Computed values

Task: estimate the DFT (LDA) result for the (010) facet of Fe-Co-Ni compound FeCoNi [Imm2] (8.7 Å film).
Answer: workfunction 5.10 eV

Task: estimate the DFT (LDA) result for the (11-20) surface of CrMnTe2 [R3m] (8.9 Å film).
Answer: workfunction 5.02 eV

Task: estimate the DFT (LDA) result for the Ta_{W} defect in a sheet of ordered W₀.₅Mo₀.₅S₁.₅Te₀.₅ (16.7% Ta) (remark: doubtful).
Answer: workfunction 6.01 eV

Q: What does DFT-PBEsol give for the (101̄0) facet of molybdenum nickel phosphide (Mo₂Ni₃P) [P6₃/mmc] (4.1 Å film)?
A: The workfunction is 4.60 eV.

Q: What does DFT-PBE give for the (101) facet of cobalt nickel silicide (CoNiSi₄) [P4/mmm] (9.2 Å film)?
A: The workfunction is 4.94 eV.

Task: estimate the RPBE result for the (111) facet of face-centered cubic cobalt (10.1 Å film).
Answer: workfunction 4.83 eV
In the lab, Co (fcc, Fm-3m) shows a work function of 5 eV.

Q: What does DFT (LDA) give for the (110) surface of TiVGe2Si2 [F222] (6.2 Å film)?
A: The workfunction is 4.78 eV.

Task: estimate the PBE+D3(BJ) result for a 2D sheet of ZrSeTe [P3m1] (4 layers) (remark: doubtful).
Answer: workfunction 4.88 eV